Simulation summary

Formula  Symmetry  Case  Method  Remark  Result
tetragonal Ti₆Au₄InPb  I4/mmm  -  HSE06  doubtful: the cells may be in different spin or electronic states, so their differences needn't come from the stated change  energy of formation -0.21 eV/atom
tetragonal Cd₂GeSe₄  I4̄2m  +2.4% biaxial strain parallel to (001)  LDA  -  energy relative to the unstrained cell 2.284 meV/atom; mean in-plane stress, positive in tension 0.619 GPa